Simulation summary

Formula; Symmetry; Case; Theory; Volume [Å3/atom]
monoclinic Ti3Ta3Mn6Ge5Si; No. 6; -; r²SCAN; 15
monoclinic Bi4TeS5; No. 11; -; r2SCAN+rVV10; 27
BiMo2O7; P21/m; -; r2SCAN+rVV10; 14
Ca2LaGaS5; Pnma; -; r²SCAN; 23
MgRu3Sb3; P1; -; r2SCAN+rVV10; 18
MnCr2VTe4; P-1; -; r²SCAN; 24
orthorhombic NbCo2As3; No. 62; -; r2SCAN+rVV10; 15
Sc4MgSi2; C2/m; -; r²SCAN; 21
rhombohedral Zr2Co2NiCuAl2; No. 160; -; PBEsol; 14
monoclinic Ca2Sc2O5; No. 11; -; r²SCAN; 12
rhombohedral BiRh3S6; No. 166; -; r2SCAN+rVV10; 19
PtO2(NO2)(NO3); P-3; -; r2SCAN+rVV10; 12
Ni2Sb2Te5; P1; -; r2SCAN+rVV10; 27
rhombohedral SnNb2Se4; No. 166; spin-unpolarized; r2SCAN+rVV10; 23
triclinic Na4WO5; No. 2; -; r²SCAN; 12
orthorhombic SrV3Si2; No. 63; -; r²SCAN; 19